MACE-MPA-0 (machine-learned potential) gives Ag$_{2}$SnSb (No. 225) an elastic constant C$_{11}$ of 54.47 GPa, an elastic constant C$_{12}$ of 50.87 GPa, an elastic constant C$_{13}$ of 47.43 GPa, an elastic constant C$_{33}$ of 58.02 GPa and an elastic constant C$_{44}$ of -1.58 GPa.